bare RuAl (110) substrate, F atom (bonded to Mo) of intact adsorbed MoF6, 1.00 nm⁻² coverage by r2SCAN ΔSCF on r2SCAN+rVV10 geometries (remark: its lab check passed, but had no case like this; partly dissociated, with a bond stretched by over 18%; at best metastable, as a reacted form is lower) -> F 1s XPS peak position on a Fermi-referenced binding-energy scale calibrated with one measured line 683.05 eV
CHCHCHCHC(ads) → CCHCHCHC(ads) + H(ads) on the Ru(10-15) surface by harmonic transition-state theory on optB88-vdW//rev-vdW-DF2 (remark: the same calculation in rev-vdW-DF2 missed its lab check on barriers) -> base-10 logarithm of the per-site reverse rate constant in s⁻¹ at 300 °C and unit coverages 5.8
In-Ga-Zn oxide (amorphous, 2:2:1 metal atomic ratio), O atom (bonded to 1 In, 1 Ga and 2 Zn; 2.73 Å from the defect) at interstitial H (charge +1; as a hydroxyl; nearest metals Ga at 2.4 Å, Ga at 2.4 Å, In at 2.9 Å, In at 3.1 Å and Ga at 3.1 Å) by r2SCAN (remark: such values missed their lab check; a learned potential made the glass) -> ¹⁷O quadrupolar coupling constant C_Q 3.31 MHz, electric-field-gradient (EFG) asymmetry η 0.53
h-BN-like Ga0.75Sc0.25N with 4.17% La substitution on the cation sublattice, layers constrained to be planar, cell and ions relaxed to zero stress, single Ga34Sc12La2N48 SQS cell by HSE06 on r2SCAN+rVV10 geometries (remark: not checked against measurements) -> VBM relative to wurtzite, aligned at the anions 0.70 eV, conduction band edge position relative to the wurtzite conduction band edge, aligned at the anions -0.19 eV
gaseous CH2NMe2, name: dimethylaminomethyl radical by ωB97M-V//ωB97X-D3(BJ) (remark: not checked against measurements; the ion is at best metastable) -> vertical detachment energy (VDE) of the anion 0.22 eV
tBuNH2 adsorbed on bare W(110), molecular adsorbate, areal density 0.88 nm⁻² by r2SCAN+rVV10 -> E_def(surface) 0.13 eV, adsorbate distortion energy 0.08 eV, interaction energy of adsorbate and substrate frozen in their adsorbed geometries -1.81 eV, nonlocal dispersion contribution to the adsorption energy -0.48 eV
low-density a-InGaZnO4 (ρ = 4.75 g/cm³), O atom (bonded to 1 In, 1 Ga and 1 Zn; 2.74 Å from the defect) at interstitial H (charge +1; as a hydroxyl; nearest metals In at 2.5 Å, In at 2.6 Å, In at 2.7 Å, Zn at 2.9 Å and Ga at 3.2 Å) by LAK on r2SCAN geometries (remark: such values missed their lab check; a learned potential made the glass) -> ¹⁷O quadrupolar coupling constant C_Q 4.99 MHz
zircon-type ZrSiO4, lanthanum replacing zirconium, lowest formation energy configuration for each q by HSE06 (remark: not checked against measurements) -> (0/−) thermodynamic transition level above the valence band edge 0.47 eV, pressure coefficient of ε(0/-1) − E_V -3 meV/GPa, pressure coefficient of the (0/-1) transition level relative to the conduction band, as depth below the CBM 31 meV/GPa
H interstitial in amorphous Ga-Zn-O (Ga:Zn = 1:1), 162-atom supercell, sample 7 by HISS + transition-state theory with r2SCAN prefactors (remark: a learned potential made the glass; the activation energy is too high, to judge by measurements) -> Arrhenius activation energy of the defect diffusivity (q = +1, 100–400 °C) 1.36 eV, log10 of the diffusion pre-exponential factor D_0 in cm²/s, charge state +1, 100 to 400 °C -1.3
junction of two C40-phase VSi2(0001) electrodes separated by a layer of O with an areal density of 2.8 atoms nm⁻², written bottom/top, parallel close-packed rows by PBEsol (remark: the same calculation in r2SCAN missed its lab check; an idealized interface) -> separation energy per unit area at the weakest plane 3.28 J m-2
LaRuSi2 [#11], r2SCAN-optimized geometry with lattice parameters b < a < c by LAK + Boltzmann transport with a constant mean free path (remark: not checked against measurements) -> transverse orbital magnetoresistance Δρ/ρ at Bλ = 100 T nm (averaged over three axes) 1.2 %, transverse orbital magnetoresistance Δρ/ρ at Bλ = 1000 T nm (averaged over three axes) 31 %, ordinary (orbital) longitudinal magnetoresistance averaged over three axes at a field–mean-free-path product of 100 T nm 0.63 %, ordinary (orbital) longitudinal magnetoresistance averaged over three axes at a field–mean-free-path product of 1000 T nm 14 %
zinc-blende Si0.5Ge0.5 [#216], hydrogen–antimony defect pair (H_{i}–Sb_{Si}), ordered alloy, total magnetic moment 0 μB for q = +2 and 1 μB for q = +1, metastable configuration for q = +1 by r2SCAN (remark: one charge is never the lowest (negative U); the pair isn't bound at some charges; this method missed its lab check) -> (2+/+) thermodynamic transition level above the valence band edge 0.30 eV, (2+/+) thermodynamic transition level below the conduction band edge 0.48 eV
Si–N bond cleavage by aqueous HF2⁻ in the silicon nitride cluster model SiF3-N(SiH3)2, extra explicit waters: 3, etchant: 1 M, mechanism: associative by ωB97M-V/C-PCM//B3LYP-D4 (remark: this method missed its lab check) -> Gibbs free energy of the reactant complex relative to the separated reactants at 25 °C 32.4 kJ/mol, G(first intermediate, adduct) − G(separated reactants) at 25 °C -19.5 kJ/mol, ΔG(TS2, Si–F formation + H transfer) vs. separated reactants at 25 °C 7.9 kJ/mol, ΔG(separated reactants → adduct Int2) at 25 °C 0.6 kJ/mol, ΔG‡ of TS3 (step with 2 H transfers) with respect to the separated reactants at 25 °C 7.1 kJ/mol, free energy of adduct intermediate IM3 with respect to the isolated reactants at 25 °C -63.0 kJ/mol
non-polar orthorhombic (Pbcn) Hf0.5Zr0.5O2 with Lu on 12.5% of the cation sites and Ta on 12.5% of the cation sites, stress-free, one quasi-random Hf12Zr12Lu4Ta4O64 cell by PBEsol (remark: not checked against measurements) -> relative energy (polar Pca2_1 phase = 0) 60.2 meV per formula unit
clean (100) surface of TiN, WCl5 adsorbed on a full inhibitor layer of aniline (bound by aniline → C6H6N* + ½ H2; 4.5 per nm²), A = 1.78 nm² per cell by optB88-vdW//r2SCAN+rVV10 (remark: not checked against measurements; its electronic state is in doubt; the adsorbed precursor is ionized, so this holds only at about one per cell) -> adsorption energy of the intact molecule, negative when bound -0.88 eV
lone Y atom on free-standing graphene with a N–O alternately co-doped double vacancy (4 rim atoms substituted), at its final position after adsorption by r2SCAN+rVV10 -> q_Bader(Y) 2.09 e, Hirshfeld magnetic moment of Y 0.00 μB, net spin moment 0 μB, nearest-neighbour Y–O distance 2.12 angstrom, nearest-neighbour Y–N distance 2.24 angstrom, nearest-neighbour Y–C distance 2.30 angstrom